Relaxed structures from a DFT study of the etch step (*O)SiF3 + Cl2(g) → *OCl + SiClF3(g) (Cl2 breaking the last Si-O back bond; once the site has reacted with 2 HF) on amorphous SiO2 with 4.1 OH per nm²

They can include metastable forms, forms that only their symmetry keeps from distorting, and reference structures, such as a clean host or a free molecule. Many lattices were held, and may come from another functional. Learned potentials proposed many of the starting structures, and made any amorphous part.

A slab (1 Cl, 13 H, 59 O and 28 Si atoms), relaxed in r2SCAN+rVV10 with the first 34 atoms held:
101
Lattice="12.0481 0 0 -0.1842 12.0409 0 0 0 25" pbc="T T F"
H 6.495 8.504 6
H 1.397 2.37 6.221
H 5.891 4.253 6.189
H 11.44 11.547 6.236
O 0.269 11.59 6.618
O 0.771 2.226 6.933
O 8.161 3.645 7.092
H 10.634 4.226 7.212
Si 6.606 3.958 7.436
Si 6.571 8.685 7.449
Si 0.771 0.764 7.654
O 7.192 10.182 7.744
H 2.94 4.14 7.884
Si 9.444 3.98 8.027
O 5.941 2.668 8.148
O 7.549 7.546 8.092
O 5.076 8.57 8.086
O 2.237 0.405 8.21
O 6.488 5.182 8.481
O 9.145 0.083 8.704
O 11.695 0.874 8.784
O 9.067 5.368 8.81
O 3.884 10.753 8.875
O 9.703 2.679 8.951
Si 7.654 6.183 8.968
Si 7.948 10.878 9
Si 3.326 0.06 9.346
Si 10.2 1.178 9.301
Si 4.285 9.267 9.312
O 8.806 9.659 9.647
O 2.968 8.441 9.835
O 6.863 11.426 10.101
O 5.329 9.28 10.562
O 2.308 11.819 10.685
Si 2.943 4.268 9.351
O 2.966 5.866 9.493
Si 5.346 2.52 9.648
O 4.482 1.15 9.66
O 4.312 3.704 10.002
O 1.711 3.577 10.186
O 7.346 6.466 10.528
Si 2.87 7.021 10.59
O 6.585 2.675 10.678
O 10.265 1.042 10.906
Si 9.266 9.524 11.198
O 1.456 6.794 11.353
O 10.819 9.888 11.382
O 4.173 7.034 11.568
Si 1.283 3.244 11.73
Si 7.145 11.532 11.713
O 11.722 3.056 11.809
O 9.01 8.041 11.757
O 9.045 3.148 11.916
Si 4.988 8.412 11.919
Si 10.37 2.195 12.045
Si 7.523 2.548 11.994
Si 7.684 7.132 11.953
O 8.383 10.56 12.064
Si 2.056 0.272 12.151
O 7.767 0.966 12.153
O 2.042 1.896 12.248
O 0.362 11.776 12.302
O 6.436 8.023 12.505
O 1.694 4.521 12.67
Si 11.66 10.394 12.656
O 5.949 11.18 12.749
Si 1.221 6.075 12.789
O 3.996 9.234 12.888
O 0.625 9.201 13.041
O 7.999 6.046 13.094
O 6.738 3.109 13.291
O 2.789 11.605 13.282
O 11.743 6.133 13.354
O 10.404 1.47 13.493
O 2.046 7.034 13.834
H 7.209 3.682 13.927
O 10.706 10.841 13.903
Si 3.441 10.287 13.984
Si 1.297 8.418 14.304
H 6.493 1.524 14.352
Si 6.072 11.294 14.401
Si 10.838 0.313 14.516
Si 8.232 6.263 14.691
O 6.571 0.739 14.918
Si 11.299 6.556 14.883
O 9.727 6.844 14.936
O 2.354 9.482 14.911
O 4.638 10.761 14.941
O 7.185 10.251 14.98
H 8.059 10.637 15.119
O 0.197 0.756 15.182
O 8.036 4.732 15.225
O 0.095 7.916 15.278
H 7.193 8.199 15.261
O 7.169 7.238 15.4
O 9.589 0.283 15.628
H 0.597 0.18 15.839
O 11.578 5.365 15.946
H 0.431 5.086 16.12
H 8.159 4.522 16.153
Cl 9.814 11.369 16.969

A slab (1 Cl, 13 H, 59 O and 28 Si atoms), relaxed in r2SCAN+rVV10 with the first 34 atoms held:
101
Lattice="12.0481 0 0 -0.1842 12.0409 0 0 0 25" pbc="T T F"
H 6.495 8.504 6
H 1.397 2.37 6.221
H 5.891 4.253 6.189
H 11.44 11.547 6.235
O 0.269 11.591 6.618
O 0.771 2.226 6.933
O 8.161 3.645 7.092
H 10.633 4.226 7.212
Si 6.606 3.958 7.436
Si 6.571 8.685 7.449
Si 0.771 0.764 7.654
O 7.192 10.182 7.744
H 2.94 4.14 7.884
Si 9.444 3.98 8.027
O 5.941 2.668 8.148
O 7.549 7.546 8.092
O 5.076 8.57 8.086
O 2.237 0.405 8.21
O 6.488 5.182 8.481
O 9.145 0.083 8.704
O 11.695 0.874 8.784
O 9.067 5.368 8.81
O 3.884 10.753 8.875
O 9.703 2.679 8.951
Si 7.654 6.183 8.968
Si 7.948 10.878 9.001
Si 3.326 0.06 9.347
Si 10.2 1.178 9.301
Si 4.285 9.267 9.312
O 8.806 9.659 9.647
O 2.968 8.441 9.835
O 6.863 11.426 10.101
O 5.329 9.28 10.562
O 2.308 11.819 10.685
Si 2.945 4.268 9.351
O 2.969 5.866 9.492
Si 5.347 2.519 9.648
O 4.482 1.149 9.66
O 4.314 3.704 10.002
O 1.713 3.579 10.187
O 7.344 6.467 10.528
Si 2.871 7.021 10.588
O 6.585 2.671 10.678
O 10.265 1.043 10.906
Si 9.266 9.523 11.197
O 1.457 6.792 11.35
O 10.819 9.888 11.383
O 4.174 7.034 11.568
Si 1.284 3.245 11.729
Si 7.145 11.53 11.714
O 11.722 3.059 11.806
O 9.01 8.038 11.755
O 9.043 3.147 11.916
Si 4.988 8.412 11.919
Si 10.37 2.197 12.044
Si 7.523 2.544 11.995
Si 7.684 7.133 11.952
O 8.381 10.556 12.064
Si 2.055 0.272 12.15
O 7.769 0.963 12.154
O 2.041 1.896 12.248
O 0.361 11.776 12.301
O 6.437 8.024 12.504
O 1.694 4.521 12.671
Si 11.657 10.396 12.658
O 5.948 11.178 12.75
Si 1.221 6.076 12.786
O 3.996 9.233 12.889
O 0.621 9.202 13.045
O 7.999 6.043 13.089
O 6.738 3.099 13.295
O 11.742 6.134 13.348
O 2.786 11.603 13.282
O 10.409 1.476 13.493
O 2.045 7.034 13.832
H 7.204 3.682 13.927
O 10.706 10.846 13.906
Si 3.439 10.286 13.984
Si 1.293 8.416 14.305
H 6.505 1.52 14.354
Si 6.071 11.291 14.402
Si 10.841 0.319 14.518
Si 8.232 6.255 14.686
O 6.574 0.733 14.92
Si 11.297 6.55 14.878
O 9.725 6.839 14.934
O 2.351 9.481 14.911
O 4.635 10.761 14.942
O 7.18 10.241 14.98
H 8.054 10.622 15.13
O 0.204 0.756 15.182
O 8.04 4.721 15.213
O 0.092 7.909 15.277
H 7.194 8.188 15.261
O 7.167 7.227 15.396
O 9.592 0.303 15.629
H 0.62 0.163 15.813
O 11.573 5.352 15.934
H 8.149 4.505 16.141
H 0.418 5.023 16.059
Cl 9.8 11.378 16.966
